Simulation summary

[ωB97M-V//ωB97X-D3(BJ)] the gas-phase dissociative ionization e⁻ + SiClBr3 → SiClBr2⁺ + Br + 2 e⁻ (remark: not checked against measurements): minimum energy thermochemically required for the reaction at 0 K = 11.40 eV
[rev-vdW-DF2 on r2SCAN+rVV10 geometries] amorphous Na2Si2O5 network, reaction Na-O + H2O → Na-OH + H-O of one molecule with one Na-O bond, at the bond with the most stable TS found (remark: barely checked against measurements; a learned potential made the glass; probably about 0.2 eV too low, to judge by coupled cluster on molecules; the search is unsure in glasses with a metal; not counting bonds whose product is barely a minimum): E_act with respect to the molecule's most favorable state next to the bond = 0.56 eV
[r2SCAN-D4//ωB97X-D3(BJ)] gaseous MnO⁺, quintet, cation of: manganese monoxide: spin-state electronic energy gap (septet minus quintet) = 0.58 eV
[DFT-LDA] anatase-structured TiO2, epitaxial (101) film at +1% misfit strain, C2/m symmetry, axes referred to the undistorted anatase cell (remark: the same calculation in PBEsol on the r2SCAN+rVV10 structure missed its lab check): ε∞ along a = 6.99, high-frequency relative permittivity ε∞ in the b direction = 6.80, ε^∞_cc = 6.30
[transition-state theory on optB88-vdW//r2SCAN+rVV10] unpassivated, adsorbate-free p(2x2) Si0.5Ge0.5(100) with buckled surface dimers, reaction Ge2H6 → GeH2* + H* + GeH3* (in which further bonds part too), 1.22 nm² supercell, gas pressure 10 Pa (remark: r2SCAN+rVV10 missed its lab check on sticking probabilities; a lower path may exist; one random arrangement of the alloy; with estimated vibrations): decadic logarithm of the rate coefficient in s⁻¹ for reaction out of the adsorbed state at 250 °C = 5.1
[HSE06 ΔSCF on r2SCAN+rVV10 geometries] F-terminated amorphous Al2O3 (7.2 F nm⁻²), F atom (bonded to 2 Al of the surface) of reacted XeF2 (split into Xe (with no bond to the surface) and 2 × F (on Al)), adsorbed at a surface density of 0.90 × 10¹⁴ per cm² (remark: its lab check passed, but had no case like this; one small patch, and a learned potential made the glass; the surface is metastable, as it has a lower form; other products may be lower): EB(F 1s) (adsorbate-free surface E_vac = 0, calibrated to one experimental line) = 694.90 eV
[rev-vdW-DF2//r2SCAN+rVV10] bare W(110) slab, reaction SiMe2(C2H4CF3)(NMe2) → C7H15F3NSi* + H* (by C-H scission; SiMe2(C2H4CF3)(NMe2) = (dimethylamino)dimethyl(3,3,3-trifluoropropyl)silane), cell footprint 1.13 nm² (remark: r2SCAN+rVV10 missed its lab check on barriers): activation energy from the adsorbed state = 0.34 eV, transition-state level, with the zero of energy at the separated reactants = -0.87 eV
[r2SCAN + Landauer transport] the Σ55 (9-52)[11-2] symmetric tilt grain boundary in bcc Nb (remark: this method missed its lab check): AR = 0.650 fΩ m², ⟨R⟩, average electron reflection probability = 55.1 %, area-normalised Landauer conductance, G/A = 0.8484 ×10¹⁵ S/m²
[r2SCAN meta-GGA] HfO2 (space group P42/nmc), Na on Hf's site: sodium Bader net charge at a total defect charge of -1 = 0.88 e, sodium Bader net charge at a total defect charge of -3 = 0.88 e
[ωB97X-D3(BJ)] gaseous Ir(CO)(CNMe)⁺, singlet, cation of: carbonyl(methyl isocyanide)iridium (remark: a ground state's spin is unsure; the ion may have a lower form): distance from the Ir centre to the nearest ligand C atom = 1.814 Å, longest Ir–C distance from the central atom to a ligand = 1.874 Å, C–Ir–C interatomic angle = 89 deg
[harmonic transition-state theory on r2SCAN+rVV10//rev-vdW-DF2] elementary step MoOCl4* + SiH3* → MoOCl3* + SiH3Cl* on Si-terminated tetragonal MoSi2(112) (remark: the same calculation in rev-vdW-DF2 missed its lab check on barriers; the path may rise further; only an estimate, as no saddle converged): 300 °C reverse rate constant per site at unit coverages, log10(k/s⁻¹) = 4.6
[ωB97M-V/C-PCM//B3LYP-D4] H3PO4-induced splitting of the Si–N bond in a water-solvated silicon nitride cluster (SiF3-NH2), associative pathway, 3 additional explicit waters, etchant concentration 1 mol/L (remark: this method missed its lab check; in ωB97M-V/SMD it lies below a neighboring minimum, so is no barrier from that side): G_rel of the 2nd TS (H transfer, 25 °C, reference: reactants at infinite separation) = 17.0 kJ mol⁻¹
[HSE06+rVV10 on r2SCAN+rVV10 geometries] one Li atom on suspended single-layer 1H-WSe2 containing one W vacancy (remark: not checked against measurements; leaving the opening costs more): penetration barrier through the sheet from the most stable site = 0.96 eV
[scalar-relativistic LDA] isolated neutral K–Sc atom pair, lowest electronic state found, classical scattering, repulsive part of the potential, vs. center-of-mass energy (remark: not checked against measurements): σMT(E = 100 eV) = 3.51 Å², σMT(E = 300 eV) = 1.98 Å², σMT(E = 1000 eV) = 0.948 Å², σMT(E = 3000 eV) = 0.424 Å²
[r2SCAN+rVV10] aniline adsorbed on bare RuO2(110), coverage 0.85 per nm², intact (remark: this method missed its lab check; the slab's magnetism is unchecked; the slab's magnetism is probably much exaggerated): adsorption energy E_ads (negative = exothermic) = -2.50 eV
[r2SCAN meta-GGA] wurtzite-structure AlN with 8.33% of its cation sites occupied by Sc, (0001)-oriented film at +2% biaxial strain, single Al44Sc4N48 special quasirandom structure, monodomain (remark: not checked against measurements): stiffness tensor element c11 = 345 GPa, stiffness tensor element c12 = 116 GPa, stiffness tensor element c13 = 112 GPa, stiffness tensor element c33 = 276 GPa, stiffness tensor element c44 = 125 GPa